Computed values

Q: What does PBEsol give for the band of the umbrella of CH3 bonded to Al (2 modes per cell) at the reacting site after the step Hf-O-H* + AlMe3 → Hf-O-AlMe2* + CH4 (earlier: HfCl4 binds at O-H and loses Cl as HCl, then H2O replaces the grafted group's Cl with OH, releasing HCl (three times)) on α-cristobalite SiO₂(101) surface with 4.9 single silanol groups per nm² (1.6 nm² supercell) (remark: such values missed their lab check in r2SCAN+rVV10; the product may have lower forms)?
A: The harmonic wavenumber (intensity-weighted mean) is 1129 cm-1.

Task: estimate the rev-vdW-DF2 result for the band of the symmetric Mo-C stretch of C bonded to three Mo, O and W (mixed with the skeletal bend at C bonded to three Mo, O and W; the higher in wavenumber of 2 such; one mode per cell) at the reacting site after the step W(CO)6 → W(CO)5* + CO* on bare Mo(110) surface (1.1 nm² supercell) (remark: such values missed their lab check in r2SCAN+rVV10; the product may have lower forms).
Answer: harmonic wavenumber 530 cm-1

Q: What does r2SCAN+rVV10 give for the band of the symmetric Si-H stretch of SiH3 bonded to Si (one mode per cell) at the reacting site after the step SiH3Cl(g) → SiH3* + Cl* (at the two atoms of one dimer (bare Si and bare Si)) on otherwise H-covered Si(001)-2×1 (2.4 nm² cell) (remark: the product may have lower forms)?
A: The harmonic wavenumber is 2199 cm-1, the anharmonic wavenumber (Morse estimate) is 2122 cm-1 and the harmonic wavenumber with D in place of H is 1564 cm-1.

Task: estimate the PBEsol at r2SCAN's lattice result for the B(Ge)-P(Si) associate in zinc-blende Si₀.₅Ge₀.₅ (an ordered alloy, charge 0, C3v symmetry, local vibrational mode: the highest of 5, 2-fold degenerate).
Answer: harmonic wavenumber (64-site cell, one k-point) 591 cm-1

Task: estimate the PBEsol result for the band of the N-H stretch of weakly hydrogen-bonded NH bonded to Ru and Si (one mode per cell) at the reacting site after the step N-H* + Ru(EtCp)(dmpd) → N-Ru(EtCp)* + Hdmpd (dmpd = 2,4-dimethylpentadienyl) on β-phase Si₃N₄ (0001) surface with areal densities of 6.0 NH₂/nm² and 6.0 NH/nm² (1.5 nm² supercell) (remark: such values missed their lab check in r2SCAN+rVV10; the product may have lower forms).
Answer: harmonic wavenumber 3424 cm-1

Task: estimate the RPBE at r2SCAN's lattice result for the Al(Y)-Oᵢ associate in cubic Y₂O₃ (charge +2, C1 symmetry, local vibrational mode: the 2nd highest of 3) (remark: its lab check passed, but had no case like this).
Answer: harmonic wavenumber 641 cm-1

Task: estimate the r2SCAN result for the Fᵢ-Oᵢ associate in diamond-cubic Ge (Fd3̄m) (at the measured lattice, charge +1, Cs symmetry, local vibrational mode: the 3rd highest of 4, mainly a stretch of Ge-F).
Answer: harmonic wavenumber 488 cm-1, harmonic wavenumber (64-site cell, one k-point) 478 cm-1 and harmonic wavenumber (¹⁸O in place of ¹⁶O at the defect's O) 486 cm-1

Q: What does r2SCAN give for the B(Ga)-Gaᵢ associate in wurtzite GaN (charge 0, Cs symmetry, local vibrational mode: the highest of 4, mainly a stretch of N-B)?
A: The harmonic wavenumber is 1563 cm-1, the harmonic wavenumber (¹⁰B in place of ¹¹B at the defect's B) is 1608 cm-1 and the harmonic wavenumber (¹⁵N in place of ¹⁴N at an N 1.32 Å from the defect's B) is 1541 cm-1.